monoclinic Al7CaCu2La2 in No. 12; PBEsol; density of states within about 0.4 eV of the Fermi level 0.428 states/eV per atom
rhombohedral CuRh3Y2 in No. 166, Au substitutional on Cu, 25% Au; r2SCAN+SOC; density of states within about 0.4 eV of the Fermi level 0.704 states/eV per atom
trigonal CaCl6SbTl (11-20) surface in No. 149, 7.0 Å film; PBEsol; surface energy 0.2 J/m2
trigonal Al2C3Hf8N3 in No. 164, As substitutional on N (site 2 of 2), 1 in 9; r²SCAN (remark: doubtful); substitution energy 4.2 eV
HfZrVS6 in R3, neutral Zr vacancy, 36-atom cell; HSE06+D3(BJ); net spin moment of the cell 0.000 μB; largest spin moment on one atom 0.002 μB
tetragonal Au2ScY2 (100) surface in No. 127, 11.9 Å film; PBEsol; density of states within about 0.2 eV of the Fermi level 1.119 states/eV per atom
YNiCuZn in R3m; r²SCAN; lattice constant a 4.153 Å; lattice constant c 13.55 Å
cubic GaIrTiZn in No. 216; MACE-MPA-0 (machine-learned potential); volume 15 Å³/atom
AsP3, Te substitutional on As in a sheet, 1 in 12; HSE12s (remark: doubtful); electron affinity 4.2 eV
B3PAsSb in Cm, neutral P-on-As antisite, 36-atom cell, from the pure elements; PBEsol; defect formation energy -0.7 eV
rhombohedral Co4O8Sr in No. 166; r²SCAN; lattice constant a 5.585 Å; lattice constant c 17.54 Å
tetragonal NbO8Sc2Ta in No. 82; PBEsol; static permittivity 48
V3FeGaSe8 in R3m; HSE06; largest spin moment on one atom 3.268 μB
Pt3S2Se2Te2 in C2/m; PBEsol; volume 22 Å³/atom
monoclinic BBiO3 (100) surface in No. 14, 12.4 Å film; r²SCAN; calculated smallest direct gap 4.139 eV
Y6In2O in Fm-3m, Pb substituting for In, 1 in 8; rev-vdW-DF2; density of states within about 0.4 eV of the Fermi level 0.948 states/eV per atom